| Crystal | System | Theory | Remark | Result |
|---|---|---|---|---|
| c-C(C)CCHCHCHCH/Ru(10-15) | - | RPBE//rev-vdW-DF2 | the same calculation in rev-vdW-DF2 missed its lab check | energy of formation from CH4(g) and H2(g) 8.30 eV |
| interstitial O near the interface of amorphous Al2O3 on amorphous InGaZn4O7 | 0.6 Å into the amorphous InGaZn4O7 from interface 2, bonded to 1 In + 1 O + 1 Zn at charge 0, bonded to 1 Al + 2 In + 1 Zn at charge -2, Fermi level at the VBM of amorphous InGaZn4O7, against O2 molecules | DFT (r2SCAN) | one site in one model; not converged with the cell's size; not checked against measurements | defect formation energy E_f for q = -1 1.23 eV; defect formation energy E_f for q = -2 1.83 eV |
| F_O in low-density a-InGaZnO4 (4.75 g/cm³) | O site, original bond lengths 1.82 Å (Ga), 2.15 Å (In), 2.16 Å (In), Fermi energy at the CBM, relative to ½F2 and ½O2 | HSE06 (relaxed in HSE06) | a learned potential made the glass; not checked against measurements; one site in one model; includes a lasting rearrangement of the glass | E^f (q = -1) -0.52 eV |
| substitutional N on the O site in amorphous In-Zn-O (In:Zn = 1:3) | O site originally coordinated by three Zn (1.95, 1.99, 2.04 Å) and one In (2.08 Å), EF at the CBM, referenced to ½N2 and ½O2 | hybrid DFT (HSE06) | a learned potential made the glass; not checked against measurements, and a related check on crystals missed; a single hole may be bound too weakly; one site in one model; may include the glass's own relaxation | E^f (q = 0) 4.77 eV |
| surface-bound CH3CH2CH on aluminum-terminated θ-CuAl2(001) | - | rev-vdW-DF2 | this method missed its lab check | energy of formation from CH4(g) and H2(g) 1.54 eV |
| SiH2SiH2 on Ni-terminated δ-Ni2Si(100), axes b < a < c | - | optB88-vdW//rev-vdW-DF2 | the same calculation in rev-vdW-DF2 missed its lab check | energy of formation from SiH4(g) and H2(g) -2.24 eV |
| CH3N(CH2)CH2CHN(CH3)CH3 on the Co/Si-terminated (100) surface of CoSi | - | RPBE//rev-vdW-DF2 | the same calculation in rev-vdW-DF2 missed its lab check | reaction energy to form it from the gases CH4, NH3 and H2 7.88 eV |
| Si vacancy near the pseudomorphic Si0.75Ge0.25/Si(001) interface | 3.4 Å into the Si from interface 1, at a site bonded to 4 Si, Fermi level at the VBM of Si0.75Ge0.25, against Si | HISS | one site in one model; not checked against measurements | defect formation energy E_f for q = +2 4.74 eV; defect formation energy E_f for q = +1 4.65 eV; defect formation energy E_f for q = -1 5.46 eV; defect formation energy E_f for q = -2 6.40 eV |
| NiHCl adsorbed on Ni(111) | - | rev-vdW-DF2 | this method missed its lab check | formation energy from bulk Ni and gaseous HCl -0.90 eV |
| one added water molecule (whole or as two hydroxyls) in amorphous Ga-Zn oxide (Ga:Zn = 1:5) | at a site beside a void where it rests at charge 0 as two hydroxyls, with O bonded to Zn at 1.95 Å, Zn at 1.96 Å, and O bonded to Zn at 2.02 Å, Ga at 2.05 Å, Zn at 2.06 Å, Fermi level at the conduction band minimum, against water vapour | HSE06 (relaxed in HSE06) | a learned potential made the glass; not checked against measurements, and a related check on crystals missed; without dispersion; one site in one model | E^f (q = 0) -1.29 eV |
| model 2 of the a-SiO2/a-InGaZnO4 interface with a nearby oxygen vacancy | 5.5 Å deep in a-InGaZnO4 from interface 2, bonded to 3 Ga and 1 In, for EF at the valence band edge of a-InGaZnO4 and O2 molecules as the reservoir | hybrid DFT (HSE06) | one site in one model; not converged with the cell's size; not checked against measurements | defect formation energy E_f for q = +1 1.13 eV; defect formation energy E_f for q = 0 3.91 eV |
| CHCHNH2 on the Al/Ni-terminated (110) surface of NiAl | - | optB88-vdW//rev-vdW-DF2 | the same calculation in rev-vdW-DF2 missed its lab check | reaction energy to form it from the gases CH4, NH3 and H2 2.28 eV |